Simulation summary

With PET-OMat-S (machine-learned potential), we obtain for hexagonal Y3RhPd2Sn3 (P-62m, #189) a formation enthalpy of -0.95 eV/atom.
Calculations on orthorhombic ordered GeS0.5Se0.5 (Pmn21, #31) with rev-vdW-DF2 yield a formation enthalpy of -0.32 eV/atom.
Calculations on monoclinic Ga3Al2N2Sb3 (Cm, #8) with DFT (r2SCAN) yield a formation enthalpy of -0.07 eV/atom.
With DFT (r2SCAN), we obtain for CeCoSb2 (P4/nmm) (remark: doubtful: it includes the strain energy of another functional's geometry) a formation enthalpy of -0.69 eV/atom.
With rev-vdW-DF2, we obtain for monoclinic ordered ZrS0.2Se1.8 (Cm, #8) a formation enthalpy of -1.40 eV/atom.
Calculations on hexagonal BaMgAu (P-62m, #189) with AM05 (remark: doubtful: it includes the strain energy of another functional's geometry) yield a formation enthalpy of -0.48 eV/atom.
Calculations on MgHfZrPd (P4mm) with DFT-PBEsol yield a formation enthalpy of -0.40 eV/atom.
With TM, we obtain for Mg5Cu (P-62m) (remark: doubtful: it includes the strain energy of another functional's geometry) a formation enthalpy of 0.05 eV/atom.